DFT results

Within SCAN+rVV10, W2Pt2AgAu (Imma) is found to have a N(E) within ~0.4 eV of E$_{F}$ of 0.405 states/eV per atom.

Within r²SCAN+D3(BJ)-ATM, Na substituting for Al (Na$_{Al}$) in calcium titanate-type MgAl$_{2}$O$_{4}$ (x_Na = 12.5%) is found to have a net μ$_{spin}$ per cell of 2 μB and a maximum atom-resolved spin moment of 0.557 μB.

A thin film exposing the (001) face of Cu2 Ni1 Ti1 (approximately 10 Å in thickness, {001}-oriented with respect to the parent tetragonal axes) was studied in vdW-DF-cx, where its vacuum work function equals 4.46 eV.

Within vdW-DF3-opt1, a thin film exposing the (010) face of Al1 Ga2 Ru3 (around 13 Å thick, {110} surface in the parent cubic setting, substitutional In on the outermost Ga sites) is found to have a N(E) within ~0.2 eV of E$_{F}$ of 0.972 states/eV per atom.

Within PBEsol+D3(BJ), a two-dimensional (2D) nanosheet of Ge1 I2 La2 (R-3m) (2-layer stack) is found to have an energy of cleavage of 0.51 J m-2.

Within HSE12, Mn1 N1 (I4/m) is found to have a calculated band gap of 0.00 eV.

Within HSE06, Si substituting for Al (Si$_{Al}$) in Al1 Ta1 W6 (P4/mmm) (site fraction 1/4) is found to have a N(E) within ~0.4 eV of E$_{F}$ of 0.537 states/eV per atom.

O3 Sn2 (R-3) was studied in r²SCAN+rVV10, where its optical absorption threshold at 10 per micron equals 3.194 eV, its reflectivity at 589 nm equals 15.31 %, its index of refraction at 589 nm equals 2.286, its k at 589 nm equals 0.000, its index of refraction at 193 nm equals 1.705 and its k at 193 nm equals 0.735.